Simulation summary

formula & space group & system & experiment & theory & remark & result \\
\hline
Mn$_2$Ge & I4/mmm & (001) slab, 12.3-Å-thick slab & - & HSE & doubtful & density of states within about 0.2 eV of the Fermi level 0.380 states/eV per atom; spin polarisation near the Fermi level -21.64 % \\
YRhAu$_2$ & I$\bar{4}$m2 & - & - & PET-MAD-S 1.6 (machine-learned potential) & - & elastic constant C44 51.72 GPa; Poisson's ratio (Hill average) 0.343; longitudinal speed of sound in a polycrystal 3.794 km/s; transverse speed of sound in a polycrystal 1.854 km/s; elastic Debye temperature 234.5 K \\
HfV$_2$SnS$_8$ & Pm & two-dimensional crystal, 1 monolayer & - & r²SCAN & - & density of states within about 0.2 eV of the Fermi level 0.310 states/eV per atom; spin polarisation near the Fermi level 90.83 %; largest spin moment on one atom 1.216 μB \\
Ru$_2$Ni$_3$PtAl$_6$ & P4/mmm & substitutional Ge impurity at the Al site (site 1 of 3), dopant: Ge, 16.7% & - & WC & - & density of states within about 0.4 eV of the Fermi level 0.432 states/eV per atom \\
Mg$_2$CoH$_5$ & P4/nmm & neutral vacant H site (site 2 of 2), 32-atom host supercell & undoped Mg2CoH5 (P4/nmm): band gap = 2.0 eV (empty Mg p-states to valence band edge, X-ray absorption and emission) & HSE & doubtful: the run may have ended in a false, metastable or unconverged electronic or spin state & calculated widest gap near the Fermi level 0.626 eV; calculated gap between filled and empty levels 0.000 eV; net spin moment of the cell 0.250 μB; largest spin moment on one atom 0.205 μB \\
SrCuCo2F8 & Cmmm & - & - & PBEsol+SOC & - & magnetic moment 0.6 μB per atom \\
V$_{10}$Mo & C2/m & (001) slab, 16.8-Å-thick slab & - & r²SCAN+SOC & - & calculated band gap 0.0 eV \\
Fe$_2$PtNi$_6$ & C2/m & - & - & PBEsol+DMFT & - & largest lasting moment of a d shell in the paramagnet 2.476 μB; largest instantaneous moment of a d shell 2.724 μB \\